* Pt3Si (C2/m): rev-vdW-DF2 enthalpy of formation at 298 K (harmonic approximation) -0.496 eV atom⁻¹
* V$_{6}$O$_{13}$ (C2/m): r2SCAN+rVV10//rev-vdW-DF2 (remark: not checked against measurements; its phonons are doubtful; open d shells are described poorly without a U) enthalpy of formation at 298 K from solid V and O$_{2}$ gas at 1 bar (harmonic approximation) -2.624 eV atom⁻¹
* ε-Cu$_{15}$Si$_{4}$: rev-vdW-DF2 enthalpy of formation at 298 K (harmonic approximation) -0.055 eV atom⁻¹
* Al$_{2}$Ru (Fddd): optB88-vdW//rev-vdW-DF2 enthalpy of formation at 298 K (harmonic approximation) -0.697 eV atom⁻¹
* sigma-phase AlNb$_{2}$: rev-vdW-DF2 enthalpy of formation at 298 K (harmonic approximation) -0.281 eV atom⁻¹
* Mo8P5 (Pm): r2SCAN+rVV10//rev-vdW-DF2 (remark: not checked against measurements) Δ$_{f}$H at T = 298 K, harmonic, referenced to Mo(s) + black P -0.530 eV atom⁻¹
* Nb5B6 (Cmmm): optB88-vdW//rev-vdW-DF2 (remark: not checked against measurements) enthalpy of formation at 298 K (harmonic approximation) -0.754 eV atom⁻¹
* rutile VO2 (P42/mnm): r2SCAN+rVV10//rev-vdW-DF2 (remark: not checked against measurements; has imaginary modes; open d shells are described poorly without a U) enthalpy of formation at 298 K from solid V and O$_{2}$ gas at 1 bar (harmonic approximation) -2.682 eV atom⁻¹